Computed values

orthorhombic Ca2Ag7 (Cmcm) by r²SCAN → mean Bader atomic volume of calcium 14.5 Å3, mean Bader atomic volume of silver 22.2 Å3
cubic InRh4Te8 (F-43m) by r2SCAN+rVV10 → mean Bader atomic volume of indium 25.7 Å3, mean Bader atomic volume of rhodium 18.0 Å3, mean Bader atomic volume of tellurium 32.9 Å3